Calculated properties

In2 Pt3 Sb1 [Cmcm, #63]
functional: r2SCAN
real permittivity ε′ at 633 nm: -6.6
optical dielectric constant (imaginary part, 633 nm): 12